r2SCAN+rVV10 run on isolated Mo adatom on Cu(111) whose top layer contains Ag at a fraction of 1/4 (remark: the added element's arrangement is assumed) finished: nearest Cu neighbor distance in the transition-state geometry of the most favorable hop = 2.44 Å, height above the topmost atom of the clean surface at the saddle point of the lowest-barrier hop = 1.79 Å, Bader charge in the transition state (TS) of the easiest hop = 0.43 e, magnitude of the adatom's Hirshfeld magnetic moment (spin only) at the easiest hop's transition state = 4.37 μ_B